At the r2SCAN meta-GGA level, ZrTeSe (P-3m1, no. 164) shows a near-Fermi-level density of states (DOS, window half-width ≈ 0.4 eV) of 0.236 states/eV per atom.

At the DFT (PBEsol) level, Cd2GeSe4 (Aem2, no. 39) shows a near-Fermi-level density of states (DOS, window half-width ≈ 0.4 eV) of 0.096 states/eV per atom.

At the TM level, Sn3Si5C6Ge2 (P3m1, no. 156) (biaxial ε_∥ = +1.6%, (0001) plane) shows a near-Fermi-level density of states (DOS, window half-width ≈ 0.4 eV) of 0.122 states/eV per atom.

At the DFT (PBEsol) level, MnCu3Fe6Al6 (C2) (-0.5% biaxial strain in the (010) plane) shows a near-Fermi-level density of states (DOS, window half-width ≈ 0.4 eV) of 0.976 states/eV per atom, a spin polarization near E_F of -2.89 %, a largest on-site spin moment of 1.949 μB, an E(ε) − E(0) of 0.702 meV/atom and an average in-plane stress (σ_xx + σ_yy)/2 (tensile > 0) of -2.025 GPa.